Computed values

When a complex of a C atom occupying a N lattice site and an O atom occupying a N lattice site (C(N)–O(N)) in AlN (aluminium nitride) (minimum-energy configuration at every charge state) is calculated with r2SCAN (remark: not checked against measurements), the algebraically smallest eigenvalue of Pij, the elastic dipole tensor, in the +1 charge state with EF at the valence-band edge (positive if the crystal expands) is 1.6 eV, the intermediate principal value of the elastic dipole tensor (positive = expansive) for charge state +1, Fermi level at the VBM is 3.1 eV and the elastic dipole tensor, max. principal value (q = +1, EF at VBM, > 0 for expansion) is 7.0 eV.

We ran r2SCAN on a Hg atom occupying a Si lattice site (Hg(Si)) in 4H-carborundum (minimum-energy configuration at every charge state) (remark: not checked against measurements) and found that its minimum principal component of the elastic dipole tensor for q = 0 (positive = expansive) is 12.6 eV, its intermediate eigenvalue of the elastic dipole tensor in charge state 0 (positive for lattice expansion) is 12.6 eV and its elastic dipole tensor, max. principal value (q = 0, > 0 for expansion) is 21.6 eV.